Relaxed structures from a DFT study of MoOCl4 adsorbed on Si-terminated Mo3Si(110) precovered with 3.0 N(CH3)2 per nm²

They can include metastable forms and reference structures, such as a clean host or a free molecule. Learned potentials proposed many of the starting structures, and made any amorphous part.

A slab (C8Cl4H24Mo49N4OSi24), relaxed in rev-vdW-DF2 with the first 32 atoms held:
114
Lattice="11.9807 0 0 -3.9936 11.2955 0 0 0 25" pbc="T T F"
Si 5.99 0 6
Si 9.984 1.412 6
Si 1.997 2.824 6
Si 5.99 4.236 6
Si -1.997 5.648 6
Si 1.997 7.06 6
Si 5.99 8.472 6
Si -1.997 9.884 6
Mo 0.499 0.706 6.865
Mo 3.494 0.706 6.865
Mo -0.499 3.53 6.865
Mo 8.486 3.53 6.865
Mo 4.493 6.354 6.865
Mo 7.488 6.354 6.865
Mo 0.499 9.178 6.865
Mo 3.494 9.178 6.865
Mo 7.987 0.706 7.729
Mo 5.99 2.118 7.729
Mo 3.994 3.53 7.729
Mo 1.997 4.942 7.729
Mo 0 6.354 7.729
Mo -1.997 7.766 7.729
Mo 7.987 9.178 7.729
Mo 5.99 10.589 7.729
Mo 1.498 2.118 8.594
Mo 10.483 2.118 8.594
Mo 6.489 4.942 8.594
Mo 9.485 4.942 8.594
Mo 2.496 7.766 8.594
Mo 5.491 7.766 8.594
Mo -1.498 10.589 8.594
Mo 1.498 10.589 8.594
Si -0.006 0.021 9.427
Si 7.979 2.832 9.425
Si 4 5.643 9.432
Si 7.98 7.052 9.429
Si -0.003 8.469 9.41
Si 4.005 1.405 9.453
Si 0.012 4.238 9.473
Si 3.989 9.887 9.458
Mo 9.403 0.654 10.322
Mo 5.442 3.403 10.321
Mo 2.538 3.594 10.336
Mo 1.454 6.306 10.348
Mo -1.455 6.411 10.331
Mo -2.558 9.079 10.267
Mo 6.525 9.263 10.322
Mo 6.567 0.789 10.364
Mo 2.01 0.73 11.123
Mo 9.967 3.508 11.129
Mo 7.984 4.965 11.136
Mo 5.994 6.377 11.114
Mo 2.001 9.153 11.136
Mo -0.026 10.588 11.099
Mo 0.007 2.136 11.195
Mo 3.993 7.771 11.154
Mo 3.524 5.085 12.024
Mo -0.431 7.886 11.981
Mo 7.585 10.722 11.966
Mo 8.433 7.648 12.123
Mo 7.665 2.297 12.188
Mo 0.45 4.901 12.158
Mo 4.409 1.958 12.271
Mo 4.398 10.518 12.271
Si 5.862 4.257 12.588
Si -2.054 9.792 12.616
Si 1.991 11.181 12.634
Si 9.952 1.284 12.737
Si 9.959 5.666 12.737
Si 6.053 8.48 12.712
Si 2.009 2.948 12.789
Si 1.975 7.095 12.881
O 5.599 0.944 13.868
N -0.91 5.212 14.122
N 7.142 8.026 14.123
H 2.104 0.409 14.234
N 3.043 2.313 14.164
H 10.737 3.137 14.181
H 6.487 6.016 14.285
Mo 7.826 0.845 14.45
H 0.7 9.136 14.459
H 7.603 10.068 14.548
Cl 7.486 3.224 14.569
H -0.682 7.265 14.598
N 2.106 7.565 14.568
H 3.845 4.207 14.687
Cl 4.331 9.775 14.67
C 2.656 1.087 14.895
C -1.055 3.959 14.871
H 3.736 6.288 14.929
C 6.867 6.82 14.925
C -0.695 6.287 15.098
C 7.573 9.09 15.053
C 3.593 3.253 15.163
C 1.354 8.64 15.195
H 3.56 0.585 15.275
H -0.121 3.746 15.42
H 7.799 6.476 15.405
H 8.584 8.864 15.433
C 2.985 6.87 15.487
Cl 9.945 1.059 15.569
H 4.508 2.821 15.603
H 10.095 4.017 15.594
H 0.262 6.135 15.616
H 2.025 9.402 15.626
H 2.005 1.354 15.746
H 6.124 7.038 15.712
H -1.513 6.29 15.842
H 6.867 9.171 15.896
H 2.853 3.429 15.964
H 0.717 8.268 16.02
H 3.522 7.592 16.127
H 2.437 6.175 16.156
Cl 6.742 0.659 16.575

A slab (C8Cl4H24Mo49N4OSi24), relaxed in rev-vdW-DF2 with the first 32 atoms held:
114
Lattice="11.9807 0 0 -3.9936 11.2955 0 0 0 25" pbc="T T F"
Si 5.99 0 6
Si 9.984 1.412 6
Si 1.997 2.824 6
Si 5.99 4.236 6
Si -1.997 5.648 6
Si 1.997 7.06 6
Si 5.99 8.472 6
Si -1.997 9.884 6
Mo 0.499 0.706 6.865
Mo 3.494 0.706 6.865
Mo -0.499 3.53 6.865
Mo 8.486 3.53 6.865
Mo 4.493 6.354 6.865
Mo 7.488 6.354 6.865
Mo 0.499 9.178 6.865
Mo 3.494 9.178 6.865
Mo 7.987 0.706 7.729
Mo 5.99 2.118 7.729
Mo 3.994 3.53 7.729
Mo 1.997 4.942 7.729
Mo 0 6.354 7.729
Mo -1.997 7.766 7.729
Mo 7.987 9.178 7.729
Mo 5.99 10.589 7.729
Mo 1.498 2.118 8.594
Mo 10.483 2.118 8.594
Mo 6.489 4.942 8.594
Mo 9.485 4.942 8.594
Mo 2.496 7.766 8.594
Mo 5.491 7.766 8.594
Mo -1.498 10.589 8.594
Mo 1.498 10.589 8.594
Si 0 0.012 9.437
Si 3.981 1.393 9.415
Si 7.987 2.817 9.418
Si 7.991 7.071 9.444
Si 0.008 8.461 9.421
Si -0.007 4.226 9.464
Si 3.993 5.652 9.465
Si 3.983 9.887 9.456
Mo 9.417 0.66 10.349
Mo 6.526 0.792 10.345
Mo 5.434 3.459 10.265
Mo 2.568 3.596 10.314
Mo 1.475 6.279 10.338
Mo -1.465 6.427 10.331
Mo -2.554 9.112 10.345
Mo 6.548 9.243 10.307
Mo 1.99 0.696 11.139
Mo 7.988 4.935 11.1
Mo 5.998 6.377 11.137
Mo -0.034 10.554 11.087
Mo -0.005 2.111 11.166
Mo 9.973 3.502 11.175
Mo 3.985 7.77 11.181
Mo 1.999 9.16 11.151
Mo 0.451 4.883 12.045
Mo -0.416 7.872 11.995
Mo 4.39 1.993 12.059
Mo 7.624 2.274 12.114
Mo 8.413 7.663 12.131
Mo 4.449 10.525 12.075
Mo 7.547 10.651 12.054
Mo 3.587 4.998 12.202
Si 5.972 4.223 12.579
Si 1.999 2.873 12.746
Si -1.979 5.647 12.728
Si 6.053 8.546 12.704
Si 2.037 11.272 12.703
Si -1.979 9.889 12.83
Si 10.009 1.34 12.869
Si 1.943 7.001 12.863
O 5.057 0.878 13.765
N 9.114 6.519 14.097
H 7.3 5.418 14.172
Mo 4.802 2.892 14.371
H 3.042 9.189 14.403
H -0.694 3.299 14.521
N -1.892 10.218 14.543
N 10.246 1.472 14.606
Cl 7.272 2.577 14.56
N 1.829 7.472 14.56
H -1.099 7.583 14.605
H 0.163 9.832 14.722
H 7.998 10.443 14.689
Cl 4.125 5.222 14.755
C 7.993 5.923 14.85
Cl 2.301 2.552 14.947
H 5.206 10.981 15.002
H 0.658 5.794 15.071
C -1.989 7.157 15.09
C 2.66 8.498 15.169
C 10.788 2.65 15.256
C -0.68 10.169 15.34
C -3.072 10.58 15.301
H 7.443 6.725 15.37
C 9.667 0.523 15.544
H 0.956 0.337 15.633
H 8.36 5.196 15.594
C 1.251 6.583 15.559
H -2.532 7.963 15.602
H 3.528 8.049 15.69
H 9.985 3.234 15.751
H -1.667 6.409 15.837
H -0.429 11.158 15.761
H 2.082 9.082 15.908
H -0.454 2.37 16.029
H 10.445 0.109 16.213
H 8.895 1 16.173
H 2.035 6.094 16.162
H 0.598 7.153 16.243
H -0.8 9.462 16.186
H -3.178 9.942 16.202
Cl 4.969 2.189 16.656

A slab (C8Cl4H24Mo49N4OSi24), relaxed in rev-vdW-DF2 with the first 32 atoms held:
114
Lattice="11.9807 0 0 -3.9936 11.2955 0 0 0 25" pbc="T T F"
Si 5.99 0 6
Si 9.984 1.412 6
Si 1.997 2.824 6
Si 5.99 4.236 6
Si -1.997 5.648 6
Si 1.997 7.06 6
Si 5.99 8.472 6
Si -1.997 9.884 6
Mo 0.499 0.706 6.865
Mo 3.494 0.706 6.865
Mo -0.499 3.53 6.865
Mo 8.486 3.53 6.865
Mo 4.493 6.354 6.865
Mo 7.488 6.354 6.865
Mo 0.499 9.178 6.865
Mo 3.494 9.178 6.865
Mo 7.987 0.706 7.729
Mo 5.99 2.118 7.729
Mo 3.994 3.53 7.729
Mo 1.997 4.942 7.729
Mo 0 6.354 7.729
Mo -1.997 7.766 7.729
Mo 7.987 9.178 7.729
Mo 5.99 10.589 7.729
Mo 1.498 2.118 8.594
Mo 10.483 2.118 8.594
Mo 6.489 4.942 8.594
Mo 9.485 4.942 8.594
Mo 2.496 7.766 8.594
Mo 5.491 7.766 8.594
Mo -1.498 10.589 8.594
Mo 1.498 10.589 8.594
Si 0.001 0.019 9.439
Si 4.018 1.406 9.436
Si 7.983 2.831 9.445
Si -0.002 4.224 9.435
Si 4.01 5.653 9.444
Si 7.988 7.059 9.42
Si -0.016 8.447 9.436
Si 3.994 9.888 9.443
Mo 9.431 0.641 10.346
Mo 2.566 3.619 10.282
Mo 1.458 6.296 10.341
Mo -1.447 6.402 10.346
Mo -2.534 9.105 10.321
Mo 6.522 9.299 10.272
Mo 6.595 0.777 10.355
Mo 5.437 3.44 10.387
Mo 2.016 0.709 11.111
Mo 7.997 4.952 11.145
Mo 6.003 6.379 11.108
Mo 1.994 9.15 11.102
Mo -0.041 10.539 11.112
Mo 0.009 2.107 11.155
Mo 9.967 3.499 11.161
Mo 4.004 7.772 11.15
Mo 0.439 4.836 12.004
Mo 8.457 7.637 11.999
Mo 4.399 1.916 12.067
Mo 3.531 5.099 12.136
Mo -0.442 7.844 12.139
Mo 7.622 10.722 12.113
Mo 7.665 2.271 12.207
Mo 4.372 10.517 12.279
Si 2.078 2.926 12.636
Si 6.139 8.564 12.597
Si 1.966 11.188 12.61
Si 5.93 4.353 12.705
Si 9.975 1.282 12.77
Si 1.997 7.084 12.772
Si -2.022 9.785 12.782
Si -1.975 5.614 12.855
O 5.519 0.984 13.79
N 4.806 4.774 14.111
N 0.87 7.601 14.143
H 1.969 1.014 14.211
H 5.439 6.802 14.23
N -3.054 10.453 14.152
H 1.158 9.706 14.255
Mo 7.78 0.723 14.465
H 4.297 2.756 14.634
Cl 7.467 3.089 14.585
H -0.858 3.627 14.596
N 9.79 5.259 14.558
H 0.612 5.551 14.623
Cl 4.209 9.612 14.645
H 8.073 8.586 14.669
H 8.141 6.546 14.762
C 1.421 0.347 14.885
C 5.064 6.007 14.884
C 0.954 8.856 14.912
C 4.363 3.751 15.086
C 0.619 6.531 15.12
C 8.393 9.514 15.155
H 0.569 0.89 15.32
C -1.488 4.217 15.28
H 4.124 6.351 15.345
C 8.863 5.999 15.389
H -0.016 9.036 15.406
H 3.37 4.034 15.473
H -0.353 6.692 15.605
H 2.105 0.037 15.696
Cl 9.836 0.905 15.66
H 5.801 5.813 15.683
H 1.742 8.807 15.68
H 7.519 9.965 15.651
H 9.78 3.53 15.759
H 5.076 3.691 15.925
H 1.413 6.528 15.89
H -2.818 9.282 15.914
H 8.294 5.307 16.035
H -0.841 4.626 16.081
H 9.372 6.729 16.051
Cl 6.576 0.461 16.501

A slab (C8Cl4H24Mo49N4OSi24), relaxed in rev-vdW-DF2 with the first 32 atoms held:
114
Lattice="11.9807 0 0 -3.9936 11.2955 0 0 0 25" pbc="T T F"
Si 5.99 0 6
Si 9.984 1.412 6
Si 1.997 2.824 6
Si 5.99 4.236 6
Si -1.997 5.648 6
Si 1.997 7.06 6
Si 5.99 8.472 6
Si -1.997 9.884 6
Mo 0.499 0.706 6.865
Mo 3.494 0.706 6.865
Mo -0.499 3.53 6.865
Mo 8.486 3.53 6.865
Mo 4.493 6.354 6.865
Mo 7.488 6.354 6.865
Mo 0.499 9.178 6.865
Mo 3.494 9.178 6.865
Mo 7.987 0.706 7.729
Mo 5.99 2.118 7.729
Mo 3.994 3.53 7.729
Mo 1.997 4.942 7.729
Mo 0 6.354 7.729
Mo -1.997 7.766 7.729
Mo 7.987 9.178 7.729
Mo 5.99 10.589 7.729
Mo 1.498 2.118 8.594
Mo 10.483 2.118 8.594
Mo 6.489 4.942 8.594
Mo 9.485 4.942 8.594
Mo 2.496 7.766 8.594
Mo 5.491 7.766 8.594
Mo -1.498 10.589 8.594
Mo 1.498 10.589 8.594
Si -0.003 0.014 9.425
Si 4.005 1.394 9.421
Si -0.012 4.225 9.436
Si 4 5.662 9.44
Si 7.987 7.055 9.428
Si 3.992 9.887 9.448
Si 7.99 2.821 9.452
Si -0.003 8.458 9.458
Mo 9.425 0.637 10.343
Mo 6.575 0.771 10.344
Mo 5.448 3.458 10.32
Mo 2.54 3.636 10.269
Mo 1.452 6.302 10.345
Mo -2.517 9.097 10.32
Mo 6.535 9.284 10.265
Mo -1.449 6.398 10.352
Mo 1.999 0.696 11.094
Mo -0.009 2.096 11.149
Mo 7.996 4.936 11.15
Mo 5.996 6.352 11.117
Mo 4.002 7.769 11.149
Mo 2.006 9.195 11.143
Mo 9.963 3.491 11.188
Mo -0.022 10.56 11.163
Mo 4.371 2.011 11.942
Mo 0.415 4.827 12.003
Mo 8.469 7.646 12.008
Mo 3.528 5.076 12.125
Mo -0.44 7.823 12.149
Mo 7.629 10.707 12.063
Mo 7.627 2.233 12.222
Mo 4.389 10.469 12.241
Si 2.034 2.923 12.613
Si 6.149 8.539 12.588
Si 5.96 0.057 12.722
Si 5.912 4.249 12.7
Si 9.974 1.259 12.807
Si 2.009 7.067 12.764
Si -2.027 9.763 12.794
Si 9.989 5.605 12.873
N 4.792 4.688 14.103
N 0.873 7.515 14.141
H 2.247 0.939 14.202
N -2.93 10.475 14.204
H 5.402 6.713 14.271
H 1.145 9.611 14.282
O 5.887 0.292 14.4
Mo 7.8 0.601 14.525
H 4.378 2.632 14.531
Cl 7.49 2.958 14.633
N 9.707 5.31 14.58
H 0.584 5.456 14.583
H 8.072 6.629 14.654
H 8.02 8.708 14.741
Cl 4.322 9.568 14.653
H -0.898 3.73 14.772
C 1.675 0.322 14.905
C 5.028 5.902 14.908
C 0.966 8.756 14.928
C 4.362 3.616 15.027
Cl 10.238 1.109 15.104
C 0.627 6.429 15.096
C 8.472 9.582 15.221
C 8.734 6.069 15.335
H 0.9 0.942 15.382
H 3.334 3.816 15.373
C 10.391 4.322 15.389
H 4.08 6.228 15.367
H 0.01 8.914 15.457
H -0.329 6.606 15.606
H 5.758 5.702 15.711
H 1.776 8.699 15.675
H -1.625 11.255 15.686
H 1.438 6.391 15.847
H 7.686 10.117 15.776
H 5.04 3.562 15.894
H 9.668 3.633 15.851
H 8.102 5.389 15.936
H -2.732 9.248 15.935
H 9.208 6.788 16.032
H -1.015 4.784 16.215
Cl 7.544 0.558 16.914

A slab (C8Cl4H24Mo49N4OSi24), relaxed in rev-vdW-DF2 with the first 32 atoms held:
114
Lattice="11.9807 0 0 -3.9936 11.2955 0 0 0 25" pbc="T T F"
Si 5.99 0 6
Si 9.984 1.412 6
Si 1.997 2.824 6
Si 5.99 4.236 6
Si -1.997 5.648 6
Si 1.997 7.06 6
Si 5.99 8.472 6
Si -1.997 9.884 6
Mo 0.499 0.706 6.865
Mo 3.494 0.706 6.865
Mo -0.499 3.53 6.865
Mo 8.486 3.53 6.865
Mo 4.493 6.354 6.865
Mo 7.488 6.354 6.865
Mo 0.499 9.178 6.865
Mo 3.494 9.178 6.865
Mo 7.987 0.706 7.729
Mo 5.99 2.118 7.729
Mo 3.994 3.53 7.729
Mo 1.997 4.942 7.729
Mo 0 6.354 7.729
Mo -1.997 7.766 7.729
Mo 7.987 9.178 7.729
Mo 5.99 10.589 7.729
Mo 1.498 2.118 8.594
Mo 10.483 2.118 8.594
Mo 6.489 4.942 8.594
Mo 9.485 4.942 8.594
Mo 2.496 7.766 8.594
Mo 5.491 7.766 8.594
Mo -1.498 10.589 8.594
Mo 1.498 10.589 8.594
Si 11.976 0.004 9.43
Si 3.99 1.391 9.429
Si 7.976 2.817 9.423
Si 0.004 4.221 9.425
Si 7.979 7.065 9.437
Si 0.01 8.456 9.448
Si 3.976 9.89 9.448
Si 3.994 5.656 9.465
Mo 9.389 0.643 10.313
Mo 5.439 3.475 10.285
Mo 2.58 3.595 10.31
Mo 1.459 6.279 10.332
Mo -1.457 6.406 10.324
Mo -2.53 9.103 10.327
Mo 6.515 9.261 10.332
Mo 6.539 0.787 10.373
Mo 0.01 2.11 11.134
Mo 9.963 3.515 11.117
Mo 7.996 4.946 11.124
Mo -0.046 10.532 11.121
Mo 2 0.675 11.162
Mo 5.993 6.377 11.164
Mo 3.999 7.777 11.156
Mo 1.999 9.188 11.152
Mo 0.402 4.794 11.978
Mo 8.459 7.7 12.035
Mo 7.586 10.684 12.002
Mo 4.385 2.011 12.074
Mo -0.488 7.794 12.112
Mo 7.649 2.288 12.167
Mo 3.579 5.032 12.223
Mo 4.415 10.459 12.166
Si 5.977 4.239 12.634
Si 6.055 0.005 12.748
Si 9.976 1.322 12.655
Si 2.007 2.871 12.728
Si 1.977 7.035 12.703
Si 9.963 5.621 12.841
Si 6.06 8.52 12.77
Si -2.025 9.801 12.881
O 5.01 0.882 13.774
N 0.874 7.427 14.111
N 5.224 9.435 14.153
H 3.539 8.178 14.318
H 1.267 9.502 14.342
Mo 4.706 2.939 14.377
H -0.885 3.567 14.48
N 9.622 5.075 14.478
H 0.562 5.353 14.462
Cl 7.204 2.518 14.609
N -2.166 9.99 14.629
H 6.971 10.587 14.59
H 7.891 6.264 14.659
H 3.122 0.337 14.814
Cl 4.055 5.295 14.764
H 8.513 8.349 14.835
Cl 2.11 2.817 14.948
C 0.953 8.639 14.939
C 0.57 6.307 15.015
C 4.186 8.78 14.964
C 10.339 4.007 15.147
C 6.053 10.227 15.082
C 8.539 5.622 15.278
H -0.042 8.844 15.352
C -2.8 8.976 15.444
C -1.496 10.991 15.438
H 5.484 11.105 15.433
H 9.645 3.202 15.452
H -0.419 6.455 15.472
H 3.587 9.555 15.467
H 7.912 4.811 15.684
H 4.639 8.121 15.726
H 1.343 6.225 15.799
H 1.652 8.494 15.78
H -2.055 8.314 15.929
H 1.766 0.311 15.988
H 6.334 9.61 15.952
H -1.127 4.364 16.061
H 8.916 6.218 16.132
H 8.587 9.446 16.248
H -0.84 10.52 16.194
Cl 4.805 2.217 16.651

A slab (C8Cl4H24Mo49N4OSi24, net moment 0.9 μB), relaxed in rev-vdW-DF2 with the first 32 atoms held:
114
Lattice="11.9807 0 0 -3.9936 11.2955 0 0 0 25" pbc="T T F"
Si 5.99 0 6
Si 9.984 1.412 6
Si 1.997 2.824 6
Si 5.99 4.236 6
Si -1.997 5.648 6
Si 1.997 7.06 6
Si 5.99 8.472 6
Si -1.997 9.884 6
Mo 0.499 0.706 6.865
Mo 3.494 0.706 6.865
Mo -0.499 3.53 6.865
Mo 8.486 3.53 6.865
Mo 4.493 6.354 6.865
Mo 7.488 6.354 6.865
Mo 0.499 9.178 6.865
Mo 3.494 9.178 6.865
Mo 7.987 0.706 7.729
Mo 5.99 2.118 7.729
Mo 3.994 3.53 7.729
Mo 1.997 4.942 7.729
Mo 0 6.354 7.729
Mo -1.997 7.766 7.729
Mo 7.987 9.178 7.729
Mo 5.99 10.589 7.729
Mo 1.498 2.118 8.594
Mo 10.483 2.118 8.594
Mo 6.489 4.942 8.594
Mo 9.485 4.942 8.594
Mo 2.496 7.766 8.594
Mo 5.491 7.766 8.594
Mo -1.498 10.589 8.594
Mo 1.498 10.589 8.594
Si 0.001 0.005 9.445
Si 4.001 1.409 9.435
Si 7.987 2.828 9.449
Si 0.007 4.233 9.434
Si 3.995 5.653 9.447
Si 7.994 7.056 9.437
Si 3.999 9.879 9.432
Si 0.001 8.476 9.45
Mo 6.55 0.792 10.302
Mo 2.559 3.618 10.298
Mo -1.438 6.44 10.297
Mo 6.551 9.262 10.295
Mo 9.442 0.635 10.351
Mo 5.452 3.462 10.357
Mo 1.455 6.284 10.355
Mo -2.536 9.108 10.356
Mo 2.003 0.698 11.118
Mo 9.987 3.521 11.123
Mo 5.995 6.342 11.123
Mo 1.999 9.166 11.122
Mo 0.006 2.107 11.157
Mo 7.991 4.927 11.164
Mo 3.998 7.749 11.158
Mo 0 10.572 11.163
Mo 4.43 1.985 12.03
Mo 0.433 4.807 12.034
Mo 8.426 7.638 12.039
Mo 4.424 10.447 12.024
Mo 7.588 10.718 12.148
Mo 7.581 2.228 12.162
Mo 3.594 5.061 12.16
Mo -0.413 7.874 12.166
Si 2.082 2.908 12.648
Si 6.071 8.553 12.645
Si 6.069 0.074 12.653
Si -1.915 5.727 12.651
Si 9.987 1.356 12.767
Si 5.989 4.191 12.793
Si 1.998 7.014 12.775
Si -2.008 9.832 12.79
N 8.84 1.841 14.128
N 4.834 4.708 14.148
N 0.854 7.5 14.144
N -3.168 10.393 14.126
H 1.486 1.112 14.267
H 9.425 3.876 14.263
H 5.461 6.734 14.293
H 1.385 9.549 14.305
H 4.38 2.667 14.599
H 0.41 5.445 14.56
H 8.301 8.368 14.592
H 4.382 11.095 14.572
C 1.122 0.308 14.918
C 9.12 3.056 14.921
C 5.099 5.929 14.943
C 1.112 8.709 14.955
C 8.458 0.776 15.079
C 4.44 3.646 15.102
C 0.477 6.416 15.081
C 8.361 9.355 15.078
H 0.205 0.65 15.425
H 4.164 6.258 15.428
H 7.482 1.011 15.532
H 8.212 3.354 15.466
H 3.447 3.873 15.524
H -0.501 6.632 15.533
H 0.204 8.966 15.523
H 7.359 9.604 15.462
O 8.769 6.117 15.57
H 1.886 0.089 15.685
H 9.917 2.869 15.66
H 5.848 5.73 15.725
H 1.932 8.527 15.673
H 9.215 0.692 15.878
H 5.178 3.582 15.92
H 1.229 6.326 15.885
H -2.919 9.279 15.925
Mo 8.785 6.125 17.25
Cl -1.447 4.68 17.828
Cl 7.051 7.582 17.835
Cl -1.727 7.857 17.85
Cl 7.332 4.392 17.875
